When chalcopyrite-type NaPN2 is calculated with r²SCAN, the incompressibility is 143 GPa.

When calcium magnesium silicide (P21/m, No. 11) is calculated with r²SCAN, the incompressibility is 53 GPa.

When LaRuIrP2 (P4/nmm, No. 129) is calculated with r²SCAN, the incompressibility is 172 GPa.

When spinel MgIn2O4 (Fd-3m) is calculated with r²SCAN, the incompressibility is 148 GPa.

When NiRuGaAl (Pmmm) is calculated with r²SCAN, the incompressibility is 204 GPa.

When Y3CBi (Cmcm, No. 63) is calculated with r²SCAN, the incompressibility is 74 GPa.

When BaAg2RuF8 (P2/m, No. 10) is calculated with r²SCAN, the incompressibility is 42 GPa.

When ScNbNi4Al2 (P4/mmm, No. 123) is calculated with r²SCAN, the incompressibility is 163 GPa.

When Ti4SnBiN2 (P-6m2) is calculated with r²SCAN, the incompressibility is 140 GPa.

When Ba2Sr3GaAl5 (P-6m2, No. 187) is calculated with r²SCAN, the incompressibility is 33 GPa.

We ran r2SCAN+rVV10 on YAsSe4 (P-1, No. 2) and found that its incompressibility is 21 GPa.

We ran r²SCAN on Y2PtAu (Amm2, No. 38) and found that its incompressibility is 100 GPa.